Calculated properties

## interstitial H in amorphous InGaZnO4 (cooled at 270 K/ps), mean over samples
r²SCAN + transition-state theory results
remark: a learned potential made the glass; the activation energy is too high, to judge by measurements
log10 defect diffusivity (cm²/s), 100 °C, E_F at conduction band minimum, trapping at q = -1: -18.8
log10 defect diffusivity (cm²/s), 200 °C, E_F at conduction band minimum, trapping at q = -1: -15.1
log10 defect diffusivity (cm²/s), 300 °C, E_F at conduction band minimum, trapping at q = -1: -12.8
log10 defect diffusivity (cm²/s), 400 °C, E_F at conduction band minimum, trapping at q = -1: -11.1